## unsupported 6-cation-layer (001) slab cleaved from ferroelectric o-HfO2 (Pca21), polar direction c, 1×2 lateral cell, positive face capped with 2 OH⁻ and negative face with 2 H⁺, 1 Mg atoms on the Hf sublattice and 1 vacant O site per 52 Å² cell, dopants confined to the outermost cation layer of the negative-polarity face
one-shot HSE06 on r2SCAN+rVV10 orbitals and geometries results
remark: the same calculation in r2SCAN+rVV10 missed its lab check; the doped film is only metastable with the dopants in the middle; includes a lasting rearrangement of the host with the dopants in the middle; includes a rearrangement of a face with the dopants in the middle
E_seg (vs. film center, < 0 favorable): -0.546 eV per Mg

## isolated slab with 6 metal-atom layers built from bulk P21/c Hf0.5Zr0.5O2 in the (-111) orientation, Hf/Zr alternating plane by plane, clean surfaces, 1 substitutional Mg at Hf sites with 1 O vacancy in a 44 Å² lateral cell, dopants in the second cation layer from the surface
PBEsol on r2SCAN+rVV10 geometries results
remark: the same calculation in r2SCAN+rVV10 missed its lab check; includes a move of the O vacancy to the surface
E_seg (vs. film center, < 0 favorable): -0.661 eV per Mg